DFT results

| Compound | Symmetry | Method | Remark | Result |
|---|---|---|---|---|
| PdMn7 | Fm-3m | MACE-MPA-0 (machine-learned potential) | - | formation enthalpy 0.1 eV/atom |
| tetragonal BeAl$_{2}$Te$_{4}$ | #82 | PBEsol | - | average high-frequency dielectric constant 8.427; n$_{∞}$ (orientational average) 2.903; double refraction (n$_{e}$ − n$_{o}$) -0.012 |
| tetragonal LaCuN | #131 | optB88-vdW | doubtful: it includes the strain energy of another functional's geometry | formation enthalpy -0.8 eV/atom |
| monoclinic Li$_{2}$LaYTe$_{4}$ | #10 | PBEsol | without LO-TO splitting | highest-frequency Γ mode without LO–TO splitting 230 cm^-1 |